Computed values

| Formula | Space group | System | Method | Result | expt. |
|---|---|---|---|---|---|
| C12H8O4S4 | C2221 | +1.2% biaxial strain in the (001) plane | r2SCAN+D3(BJ)-ATM | electron effective mass 1.93 m_e | - |
| trigonal BaMoPO6 | P-31c | - | r2SCAN | hole mass (harmonic mean over directions) 2.606 m_e; largest spin moment on one atom 0.838 μB | - |
| trigonal MgBi2O6 | P-31m | - | vdW-DF2 | shear modulus (Hill average) 39.87 GPa; Young's modulus (Hill average) 104.0 GPa; elastic constant C11 172.6 GPa; elastic constant C12 89.53 GPa; elastic constant C13 54.12 GPa; elastic constant C33 102.3 GPa | - |
| tetragonal Co2PtTiSi2 | P-4m2 | in the Co2PtNiSi2 lattice | OFR2 | density of states within about 0.2 eV of the Fermi level 0.865 states/eV per atom | - |
| L12 TaIr3 | Pm-3m | - | MACE-MPA-0 (machine-learned potential) | longitudinal speed of sound in a polycrystal 5.751 km/s; transverse speed of sound in a polycrystal 3.267 km/s; elastic Debye temperature 437.4 K | - |
| TiCoIrPt | P4222 | - | LDA | density of states within about 0.4 eV of the Fermi level 1.142 states/eV per atom; spin polarisation near the Fermi level -40.29 %; largest spin moment on one atom 1.304 μB | - |
| NaCuIn2Se2Te2 | C2 | - | PBEsol | formation energy -0.44 eV/atom | - |
| γ-TiAl | P4/mmm | -0.5% axial strain in the [001] direction | TPSS | calculated band gap 0.00 eV | unstrained TiAl (phase not stated): band gap = 0 eV (metallic, no gap) |